First-principles data

| Crystal | Symmetry | System | Method | Remark | Result |
|---|---|---|---|---|---|
| In8Te3Se4S | P3m1 | P substituting for Se (site 3 of 4), 1 in 12 | r2SCAN+D3(BJ)-ATM | doubtful: the moment doesn't fit the electron count, so bands are partly filled on this k-mesh | total spin moment m<sub>s</sub> of the cell 0.556 Bohr magnetons; largest local spin magnetic moment μ<sub>spin</sub> 0.130 Bohr magnetons |
| hafnium platinum sulfide (HfPt<sub>2</sub>S<sub>6</sub>) | #148 | Bi<sub>Hf</sub>, 1 of 4 replaced | r2SCAN+D3(BJ) | - | cell parameter a 6.122 Å; c lattice constant 17.09 Å; avg. dopant–NN distance (6 neighbors) 2.669 Å; change in cell volume per atom 0.899 % |